{"compound": "Bi4AuAg3Sr4", "space_group": "Cm", "method": "HSE06", "remark": "doubtful: it includes the strain energy of another functional's geometry", "enthalpy of mixing ΔH_mix from the P63mc end members SrAuBi and SrAgBi [meV per atom]": 2.162}